Crystal; Symmetry; System; Functional; Remark; Result
AgMg2AlTe4; I-42m, No. 121; F replacing Te (F_{Te}); r2SCAN+rVV10 with HSE06 band edges; -; "(+1/-1) level relative to the valence band maximum 1.40 eV; (+1/-1) level's depth below the conduction band minimum 1.27 eV"
orthorhombic Sr2Si; Pnma; interstitial Li; HSE06; -; "(+1/0) level relative to the valence band maximum 0.82 eV; (+1/0) level's depth below the conduction band minimum 0.00 eV"
NiAs-type BaO; P63/mmc; Cl on O's site; HSE06; further charges may be stable; "(+1/0) level relative to the valence band maximum 3.79 eV; (+1/0) level's depth below the conduction band minimum 0.02 eV"
Ge3N4; P31c; Si on N's site, site 6c at 0.0 0.68 0.04; r2SCAN with HSE06 band edges; further charges may be stable; "(+1/0) level relative to the valence band maximum 2.08 eV; (+1/0) level's depth below the conduction band minimum 1.72 eV; (0/-1) level relative to the valence band maximum 2.24 eV; (0/-1) level's depth below the conduction band minimum 1.56 eV"
Sc4C3; I-43d, No. 220; P replacing C (P_{C}); HSE06; further charges may be stable; "(+1/0) level relative to the valence band maximum 1.01 eV; (+1/0) level's depth below the conduction band minimum 0.00 eV"
alpha-quartz SiO2; P3221; C on Si's site next to S on O's site; r²SCAN; "C_Si–S_O(-2) can rearrange into a lower defect; some electrons of C_Si–S_O(-2) may be the host's own; C_Si–S_O can rearrange into a lower defect; the host may rearrange around C_Si–S_O(-2)"; (-1/-2) level relative to the valence band maximum 6.36 eV
L-Mg2NF; -; F interstitial (F_{i}); r2SCAN with HSE06 band edges; -; "(0/-1) level relative to the valence band maximum 1.17 eV; (0/-1) level's depth below the conduction band minimum 2.43 eV"
Ba2MgGa2P4; C2/m; Zn on Ga's site; r2SCAN with HSE06 band edges; -; "(+1/-1) level relative to the valence band maximum 0.54 eV; (+1/-1) level's depth below the conduction band minimum 0.37 eV"